DFT results

formula	space group	theory	elastic Debye temperature [K]
LaPd₄Al₂	I4/mmm, no. 139	DFT (PBEsol)	265.6
Al5AsTe3Se	Imm2	PET-OMAD-S (machine-learned potential)	264.1
B₅As₃Sb₂	C2, no. 5	PET-MAD-S 1.6 (machine-learned potential)	565.2
Y4Ga3Au	Cm	PET-OMAD-S (machine-learned potential)	238.6
SrSbVO5	P-1	PET-OMat-S+D3(BJ) (machine-learned potential)	320.1
MgZnGa₂Al₂O₈	Imm2, no. 44	MACE-MPA-0 (machine-learned potential)	640.2
Ba₄Sr₂N₃H₃	C2/m, no. 12	hybrid DFT (HSE06)	242.0
BaSn₅Te₆	C2/m, no. 12	DFT (PBEsol)	193.4
RbCa₂Cl₅	Immm, no. 71	DFT (PBEsol)	250.0
Ba4SeTe3	Cmmm	AM05	187.4
K4SrCd3Bi4	I-42m	DFT (r2SCAN)	141.1
ZrNiB4	Cmmm	DFT (PBEsol)	836.9
AgRh3Ni5	Fmm2	PET-OMat-S (machine-learned potential)	382.2
Pt2CuGa	I4/mmm	DFT (PBEsol)	295.8
Ga₄Si₂TeSe	I-4, no. 82	hybrid DFT (HSE06)	321.1
Fe₂Co₄Pd₃Pt₃	Cm, no. 8	EAM (force field)	306.9
MgHgTe2	I-42d	DFT (PBEsol)	151.1
Ga₄SnSb₂S	Fmm2, no. 42	DFT (PBEsol)	248.1
CaV₂O₆ (calcium metavanadate)	C2/c, no. 15	DFT (PBEsol)	335.4
InSn₃Bi	P2₁/m, no. 11	DFT (PBEsol)	128.1
BaSrIrAl	Cm, no. 8	DFT (r2SCAN)	118.1
Ti₂AgAl₃	Cmmm, no. 65	DFT (PBEsol)	487.8
Ti6Si2CN2	C2	PET-MAD-S 1.6 (machine-learned potential)	644.3
clinopyroxene SrCoGe₂O₆	-	DFT (PBEsol)	414.2
CrRh₂Pt₃	Cm, no. 8	PET-OMat-S (machine-learned potential)	314.4
MgAc₂O₄	I4/mmm, no. 139	DFT (PBEsol)	405.6
V₂OH₄	C2/m, no. 12	DFT (PBEsol)	760.5
MoNi2	Cmcm	DFT (PBEsol)	454.9
YPt₄Ge	Pmma, no. 51	DFT (PBEsol)	251.6
Ag₂HgBr₄ (silver tetrabromomercurate)	I-4, no. 82	DFT (PBEsol)	90.54
GdNi₂Pd₂In	Imm2, no. 44	SevenNet-0 (machine-learned potential)	232.3
VRu₃Te₆	R-3, no. 148	DFT (r2SCAN)	296.4